First-principles data

Q: What does binary-encounter-Bethe (BEB) theory on G0W0 levels//ωB97X-D3(BJ) give for gaseous Au(CNMe) (name: (methyl isocyanide)gold) (remark: not checked against measurements)?
A: The total electron-impact ionization cross section at 8 eV is 0.462 Å², the total electron-impact ionization cross section at 10 eV is 1.00 Å², the total electron-impact ionization cross section at 12 eV is 2.18 Å², the total electron-impact ionization cross section at 15 eV is 3.94 Å², the total electron-impact ionization cross section at 20 eV is 6.81 Å² and the total electron-impact ionization cross section at 30 eV is 10.8 Å².